Computed values

When the Cu6Ge(11-20) surface (R-3m, no. 166) is calculated with r²SCAN, the vacuum work function is 4.86 eV.
When MnCs4F6 (R-3c, no. 167) is calculated with r²SCANh, the computed Eg (direct) is 3.97 eV, the computed band gap including spin-orbit coupling is 3.97 eV, the ρ_calc is 4.65 g/cm^3 and the ΔE vs. competing phases is 19 meV/atom.
We ran r²SCAN on Al4NiEr (Cmcm, no. 63) and found that its G-modulus is 67 GPa and its E is 165 GPa.
We ran r²SCAN on Al32N (P-43m, no. 215) (spin-restricted) and found that its ρ_calc is 2.79 g/cm^3, its E_coh per atom is 3.66 eV atom⁻¹ and its N(EF) is 0.335 per eV per atom.